At the rev-vdW-DF2 level, the reaction Ta(CH3C(CH2)(CH3)N)(N(CH3)2)3* → Ta(N(CH3)2)3* + CH3C(CH2)(CH3)N* on N-terminated ε-TaN(10-11) shows a tantalum-nitrogen distance in the activated complex (bond being broken) of 2.69 angstrom, a magnitude of the TS imaginary frequency with the slab atoms held fixed of 105 cm⁻¹, a Bader charge on the adsorbate in the transition state (net) of -0.70 e and a ΔZPE‡ (forward) of -0.06 eV.